Computed values

With PBE, we obtain for In3As2Sb (space group P3m1) a density of 5.347 g cm⁻³, an average nearest-neighbor distance ⟨d_NN⟩ of 2.708 Å, a cell parameter a of 4.484 Å, a length of lattice vector c of 10.99 Å and an avg. NN distance at the In site (4 neighbors) of 2.748 Å.
Calculations on Pb2ZrSnO6 (space group P4/mmm) with r²SCAN yield a density of 8.537 g cm⁻³, an average nearest-neighbor distance ⟨d_NN⟩ of 2.216 Å, a cell parameter a of 4.134 Å, a length of lattice vector c of 8.197 Å and an avg. NN distance at the Zr site (6 neighbors) of 2.072 Å.